Simulation summary

iridium (Fm-3m, #225), sheared along [11-2] on (111), cell otherwise free to relax
functional: r2SCAN
remark: not checked against measurements; approximate; only a few wavevectors were tested
true stress at the onset of the first instability (soft phonon mode): 18.3 GPa
critical engineering shear strain γc for the first lattice instability: 11.0 %

hydroxylated m-HfO2(-111) with terminal and bridging OH coverages of 2.3 and 2.3 nm⁻², Cl atom (bonded to Zr) of intact adsorbed ZrCl4, surface coverage 0.76 nm⁻²
functional: PBEsol ΔSCF on r²SCAN+rVV10 geometries
remark: not checked against measurements; at best metastable, as a reacted form is lower; a bond of the surface opens
ΔEB(Cl 2p3/2) relative to Zr-bonded Cl in ZrCl4 gas: -2.62 eV

Ni2Al3 (P-3m1, #164), V_Ni–O complex, O coordinated by 4 Al, vacancy formation energy included, O from H2O releasing H2, removed Ni referenced to elemental Ni
functional: RPBE on rescaled r²SCAN geometries
remark: not checked against measurements
dissolution energy neglecting zero-point vibrations: 1.29 eV
impurity solution energy after r2SCAN zero-point correction: 1.06 eV

sapphire (aluminium oxide), interstitial W atom, lowest-energy structure taken separately for each charge
functional: HSE06
remark: the supercell may bias an open shell's anisotropy; not checked against measurements
lowest eigenvalue of the elastic dipole tensor in charge state +2, with the Fermi level at the VBM (positive for lattice expansion): 27.2 eV
median eigenvalue of Pij for q = +2 and EF = Ev (positive = lattice expansion): 27.2 eV
largest principal elastic dipole component, q = +2, Fermi level referenced to and set at the VBM (positive sign for lattice dilation): 46.5 eV

an interstitial O2 molecule in amorphous In-Ga-Zn oxide (In:Ga:Zn = 1:3:2), at a site beside a void where it rests at charge 0 as a triplet O2 molecule, with O bonded to no metal, and O bonded to no metal
functional: HSE06
remark: a learned potential made the glass; not checked against measurements, and a related check on crystals missed; one site in one model
(0/2-) defect level below the bottom of the conduction band: 0.98 eV
(0/-) defect level below the bottom of the conduction band: 1.08 eV
(-/2-) defect level below the bottom of the conduction band: 0.88 eV

diamond (carbon), pair made of a Be substitutional and an interstitial H atom, charge state -1, Cs symmetry
functional: r2SCAN
bond length r(H–C) in the defect centre: 1.124 Å
bond length r(Be–H) in the defect centre: 1.219 Å
net μ_spin: 0 μ_B

clean Ru(0001) surface, reaction Ru(EtCp)2 → C14H17Ru* + H* (by C-H scission; Ru(EtCp)2 = bis(ethylcyclopentadienyl)ruthenium) at a full inhibitor layer of pyridine (bound by pyridine → pyridine*; 2.5 per nm²), less one molecule per cell,, cell footprint 1.57 nm²
functional: r²SCAN+rVV10
Bader charge on the reacting Ru atom in the transition state: 0.09 e
Bader charge on the reacting C atom in the transition state: -0.33 e
Bader charge on the reacting H atom in the transition state: 0.00 e

gas-phase dissociative ionization e⁻ + SiF2(OiPr) → SiF(OiPr) + F⁺ + 2 e⁻
functional: B2GP-PLYP-D3(BJ)//ωB97X-D3(BJ)
remark: not checked against measurements
minimum energy thermochemically required for the reaction at 0 K: 21.87 eV

reaction MoF5* + SiH3* → MoF4* + SiH3F* on Si-terminated hexagonal MoSi2(10-11)
functional: RPBE//rev-vdW-DF2
remark: this method puts whole depositions too far uphill; the surface itself rearranges
reaction energy with each species adsorbed separately: -0.20 eV

Σ73 (11 5 0)[001] symmetric tilt grain boundary in bcc Mo
functional: LAK + Landauer transport
remark: the same calculation in r2SCAN missed its lab check
specific resistance (resistance × area): 0.932 fΩ m²
mean electron reflectance: 52.2 %
Landauer conductance per unit cross-sectional area: 0.5602 ×10¹⁵ S/m²

amorphous phase of In-Ga-Zn-O with 1:1:2 cation stoichiometry, Zn atom (neighbours O at 1.87, 1.90 and 1.96 Å; nearest metal In at 2.80 Å; 2.21 Å from the defect) at an O vacancy holding one H (charge 0; as H on metal; the missing O was bonded to 2 Ga and 1 Zn; nearest metals In at 1.9 Å, Zn at 2.2 Å, Ga at 2.7 Å, In at 3.0 Å and Ga at 3.1 Å)
functional: r2SCAN
remark: a learned potential made the glass; it may ionize in a larger cell; this form is never the stable one in HSE06
s-like net spin within the atom's PAW radius: 0.012 electrons
p component of the local spin magnetization in the PAW sphere: 0.017 electrons
d component of the site-projected spin magnetisation (PAW sphere): 0.013 electrons

a shorted capacitor of polar (Pca21) Hf0.5Zr0.5O2 (001) between Zr-ended ZrN(111) electrodes, 8 cation planes thick, ordered alloy, rock-salt ZrN strained to fit the film, abrupt single-domain model, polarization counted from cubic fluorite, at the interface that the polarization points toward
functional: r²SCAN+rVV10
remark: not checked against measurements; the electrode is strained by up to 6.7%; the film reconstructed here
interfacial Hf–Zr contact density (Hf in the film, Zr in the electrode): 15.1 per nm²
minimum distance between Hf in the film and Zr in the electrode: 3.02 Å
mean contact distance between the film's hafnium and the electrode's zirconium atoms: 3.56 Å

wurtzite Al0.67Sc0.33N containing 8.33 at.% lanthanum relative to total cations, (0001) thin film, 0% epitaxial strain, one Al28Sc16La4N48 SQS supercell, lowest unconstrained path found for ferroelectric switching of 48 f.u.
functional: LDA
remark: not checked against measurements
polarisation switching barrier: 61.0 meV per formula unit

Cl-precovered Rh(111) (6.0 Cl per nm²) with adsorbed SiH3SiH2, 1.01 nm² of surface per periodic cell
functional: rev-vdW-DF2
remark: this method missed its lab check on clean surfaces; a bond is so stretched that an adsorbate may be little more than its pieces; an adsorbed state may be short-lived
ΔE_form (ref. SiH4(g) and H2(g)): -2.90 eV

a single Mo adatom on Ta(110) under 1.5% of biaxial tension
functional: PBEsol
remark: not checked against measurements
hopping diffusion barrier E_hop along the lowest-barrier direction: 0.687 eV

dipolar dissociation (DD) channel e⁻ + PbF3 → F⁻ + [PbF2]⁺ + e⁻ (gas phase)
functional: CCSD(T)//ωB97X-D3(BJ)
remark: not checked against measurements
minimum energy thermochemically required for the reaction at 0 K: 9.56 eV